Computed values

Ca1 F6 Li1 Y1 (P3, trigonal) by GGA-PBEsol (remark: without LO-TO splitting) -> highest optical phonon frequency at Γ 435 cm-1
Al1 Cr2 Mn3 (P4/mmm, tetragonal), at 5 GPa by HSE06 -> theoretical Eg 0.0 eV
Ni1 Si1 Ti1 (C2/m, monoclinic) by GGA-PBEsol -> ρ(300 K) 46 μΩ cm
ZnY3N (Pmmm) by GGA-PBEsol -> vL (polycrystal) 4.267 km s⁻¹, speed of sound (shear waves, polycrystal) 2.018 km s⁻¹, Debye temperature from elastic constants 245.3 K
TiPd3Si8 (Pm-3m), on the lattice of NiPd3Si8 by r²SCAN -> DOS within ~0.4 eV of EF 0.343 states/eV per atom
LiCu6Ge (P-6m2) by HISS -> theoretical Eg 0.0 eV
C1 Si1 (P3m1, trigonal) by PET-OMAD-S (machine-learned potential) -> lowest zone-centre optic mode frequency (negative when imaginary) 160.9 cm-1
tetragonal SrC₂, +1% biaxial strain in the (100) plane by PET-OMat-S (machine-learned potential) -> energy difference ΔE with respect to the unstrained lattice 1.648 meV atom⁻¹, average in-plane normal stress (+ tensile, − compressive) 1.313 GPa
CaMg2P2 (P-3m1), -1.2% uniaxial strain along [0001] by PBEsol+D3(BJ) -> cell volume per atom 20 Å^3/atom
L12 Fe₃Ge, +1.6% biaxial strain in the (001) plane, other dimensions held by LDA -> total magnetic moment per atom 1.6 μB per atom [experimental value: unstrained Fe3Ge (cubic, Pm-3m): saturation moment per atom 1.65 μB]
ordered Sn₀.₃Ge₀.₇ (R3m, rhombohedral) by HSE06 -> ΔHf 0.1 eV/atom
Cr2 Ni3 Pt3 (Fmmm, orthorhombic) by MACE-MPA-0 (machine-learned potential) -> ΔHf -0.2 eV/atom